First-principles data

According to rev-vdW-DF2//r2SCAN+rVV10, the etch step (*Ge)(*GeH)2Ge• + CHF3(g) → (*Ge)(*GeH)2GeF + CHF2(g) (the dangling bond taking F from CHF3) on H-Ge(110) surface with each top Ge atom singly terminated (1.36 nm² surface cell) (remark: r2SCAN+rVV10 missed its lab check on barriers; semilocal DFT tends to lower or remove radicals' barriers) has a reaction barrier measured from the adsorbed initial state of 1.22 eV, a transition state energy ETS referenced to the free reactants of 1.05 eV, a reverse barrier height measured from the adsorbed product state of 0.52 eV and an effective barrier (largest energy rise from an earlier to a later state along the pathway, including desorption) of 1.22 eV.